compound	symmetry	case	method	remark	result
tetragonal lithium aluminum ditelluride	I-42d	(110) surface plane, 15.7 Å thick	LAK	doubtful: it includes the strain energy of another functional's geometry	surface energy γ 0.4 J m-2
1T-niobium(IV) sulfide	-	-	PBEsol+DMFT	-	maximum long-time d-shell magnetic moment in the paramagnetic phase 0.155 μ_B; max. instantaneous d moment 1.675 μ_B; quasi-particle mass in units of the bare band mass 1.114